## low-density a-InGaZnO4 model with ρ = 5.53 g·cm⁻³, Zn atom (bonded to 4 O at 1.89 to 2.06 Å), sample 4, generated by quenching, no defect introduced
DFT (r2SCAN) results
remark: such values missed their lab check; a learned potential made the glass
⁶⁷Zn quadrupolar coupling constant C_Q: -21.3 MHz
asymmetry parameter of the nuclear quadrupole interaction: 0.81